[PET-OMat-S (machine-learned potential)] Zn2Ni4RuCoC2 (I4/mmm): formation enthalpy = -0.06 eV atom⁻¹
[hybrid DFT (HSE06)] PtSnNbS6 (P3m1), P = 4 GPa: N(E) within ~0.2 eV of EF = 0.181 states/eV per atom